First-principles data

compound & case & functional & remark & migration barrier of the pair of substitutional Sn and a vacancy on Cu sites (along [-101]) [eV] & migration barrier of the pair of substitutional Sn and a vacancy on Cu sites (along [1-21]) [eV] \\
\hline
Sn diffusion along the Cu(111)/Ru(0001) coincidence interface & coincidence lattice with 13:12 surface cells, θ = 16.1°, ε(Ru) = -2.7%, -2.7% & PBEsol & the same calculation in r2SCAN missed its lab check; an idealized interface & 0.98 & 0.98 \\
Sn hopping along the Cu/TiN coincidence interface (Cu(111) ∥ TiN(111), N-terminated) & coincidence-site match of 4:3 surface cells, θ = 30°, TiN strain -2.4%, -2.4% & r2SCAN & this method missed its lab check; an idealized interface & 1.14 & 1.14 \\